Calculated properties

formula  symmetry  case  theory  remark  result
polar orthorhombic Pca21 phase of HfO2 codoped with nitrogen on 1.56% and hydrogen on 1.56% of the anion sites  -  stress-free, Hf32O62NH cell, uniform polarization reversal with oxygen crossing the cation planes, through Pbcm  HSE06 on r2SCAN+rVV10 geometries  not checked against measurements  ferroelectric switching energy barrier 189.7 meV per formula unit
ScAl  Pm-3m, cubic  vacancy-mediated migration of manganese, on Al's site, paired with a vacancy of Al  optB86b-vdW on r2SCAN geometries  -  magnetic moment of Mn in the lowest-energy state 0 Bohr magnetons
rutile tin(IV) oxide  P42/mnm, tetragonal  fluorine dopant on an oxygen site neighboring an indium dopant on a tin site (F_O–In_Sn), in its lowest form at each charge  HSE06  the supercell may bias an open shell's anisotropy; not checked against measurements  dE_f/dε_∥ ((001) biaxial strain, tension positive, charge state +1, E_F = E_VBM) -75 meV/%; strain coefficient of the formation energy for uniaxial stress along [100], tension positive, charge state q = +1, E_F = VBM -16 meV/%
clean Pt(111)  -  C atom (bonded to N and 2 C, and to Pt of the surface) of intact adsorbed aniline, coverage 0.94 per nm²  r2SCAN on r2SCAN+rVV10 geometries  -  ground-state Bader charge of C 0.47 e; q_Bader(C) with the core hole (hole charge included) -0.72 e; gain in QTAIM electron population of the adsorbate due to the core hole (exaggerates the charge transfer) 0.92